{"formula": "Bi₂DyO₄Cl", "sg": "P4/mmm", "xc": "GW (G0W0@r2SCAN)", "remark": "4f levels left out", "theoretical least direct gap [eV]": 3.10, "quasiparticle weight at valence top": 0.78, "quasiparticle weight at conduction bottom": 0.83, "theoretical band gap with spin-orbit coupling [eV]": 2.72, "theoretical least direct gap with spin-orbit coupling [eV]": 2.95}
{"formula": "cesium platinum tungsten oxide (CsPtWO₆)", "sg": "Imma", "xc": "r2SCAN meta-GGA", "states at the Fermi level per eV per atom of its element (Pt 5d)": 0.80, "states at the Fermi level per eV per atom of its element (W 5d)": 0.043, "states at the Fermi level per eV per atom of its element (O 2p)": 0.31}
{"formula": "sodium thallium niobium bromide (Na₂TlNbBr₈)", "sg": "P1̄", "xc": "r2SCAN+rVV10", "theoretical least direct gap [eV]": 0.76, "theoretical band gap with spin-orbit coupling [eV]": 0.73}
{"formula": "lanthanum nickel silicide (LaNi₄Si₄)", "sg": "I4/m", "xc": "r2SCAN meta-GGA", "interband ε2 (3 eV)": 15, "interband ε2 (5 eV)": 11}
{"formula": "Rb₆AtCl₅", "sg": "C2/m", "xc": "r2SCAN+rVV10", "electron mass (at 4° from the normal to the ab plane) [m_e]": 0.41, "electron mass (across that direction) [m_e]": 0.40}
{"formula": "chromium platinum antimonide (CrPt₅Sb)", "sg": "P4/mmm", "xc": "r2SCAN meta-GGA", "log moment slope with log volume": 0.46, "hydrostatic bulk modulus [GPa]": 201}
{"formula": "Tl2Np2PuS6", "sg": "C2/m", "xc": "r2SCAN+rVV10", "electrons per atom (filled shells, Tl 6s)": 1.9, "band centre from the Fermi level (filled shells, Tl 6s) [eV]": -4.82, "electrons per atom (filled shells, Tl 6p)": 0.8, "electrons per atom (filled shells, Np 6d)": 2.0, "electrons per atom (filled shells, Np 5f)": 4.1, "band centre from the Fermi level (filled shells, Np 5f) [eV]": -0.80}
{"formula": "C13H8Br3NO", "sg": "P-1", "xc": "r2SCAN+rVV10 shifted to the HSE06 gap", "theoretical onset above band gap [eV]": 0.09, "onset of direct absorption at 10 per μm [eV]": 3.00, "direct absorption at 589 nm [per μm]": 0.00, "efficiency of an ideal solar cell 0.5 μm thick by direct absorption [%]": 4.9}
{"formula": "silver gold aluminum fluoride (Ag₂AuAlF₆)", "sg": "C2/m", "xc": "r2SCAN meta-GGA", "electrons per atom (filled shells, Ag 4d)": 9.9, "band centre from the valence band top (filled shells, Ag 4d) [eV]": -1.56, "electrons per atom (filled shells, Au 5d)": 9.5, "band centre from the valence band top (filled shells, Au 5d) [eV]": -2.37, "electrons per atom (filled shells, Al 3p)": 0.5, "band centre from the valence band top (filled shells, Al 3p) [eV]": -5.49}
{"formula": "lanthanum tin silicide (La₅Sn₂Si₂)", "sg": "Cmce", "xc": "r2SCAN meta-GGA", "resistivity times mean free path along worst axis [×10⁻¹⁶ Ω m²]": 194, "spin polarisation of current [%]": 19}
{"formula": "lead scandium plutonium oxide (PbScPuO₆)", "sg": "P3̄1c", "xc": "r2SCAN meta-GGA", "formation energy [eV/atom]": -2.52}
{"formula": "CaLaY2As4", "sg": "P2/m", "xc": "r2SCAN+rVV10", "states at the Fermi level [per eV per atom]": 0.47}